First-principles data

We ran HSE06 hybrid DFT on Sc2NbSi2 (space group P4/mbm) and found that its average DOS within approximately ±0.2 eV of the Fermi level is 0.522 states/eV per atom.

When the (11-20) facet of Ag₅PdSn₂ (space group #156) (film thickness 7.7 Å) is calculated with DFT-LDA (remark: doubtful), the average DOS within approximately ±0.2 eV of the Fermi level is 0.361 states/eV per atom.

When barium disilicide (space group #12) is calculated with DFT-LDA, the average DOS within approximately ±0.2 eV of the Fermi level is 0.367 states/eV per atom.

When the (100) facet of rammelsbergite (nickel diarsenide) (space group #58) (film thickness 9.5 Å) is calculated with DFT-LDA, the average DOS within approximately ±0.2 eV of the Fermi level is 0.341 states/eV per atom.

When the (110) facet of CuPt₅W₄ (space group #123) (film thickness 7.7 Å) is calculated with r2SCAN meta-GGA, the average DOS within approximately ±0.2 eV of the Fermi level is 0.693 states/eV per atom.

We ran DFT (PBEsol) on AuPd₂Te₆ (space group #162) and found that its average DOS within approximately ±0.2 eV of the Fermi level is 0.522 states/eV per atom.

We ran HSE06 hybrid DFT on the (100) surface of Pt2AgZn2 (space group P4/mbm) (3.7 Å film) and found that its average DOS within approximately ±0.2 eV of the Fermi level is 0.266 states/eV per atom.

When the (101) surface of Ti5Ru4Cu (space group P4/m) (11.1 Å film) is calculated with r2SCAN meta-GGA, the average DOS within approximately ±0.2 eV of the Fermi level is 0.754 states/eV per atom.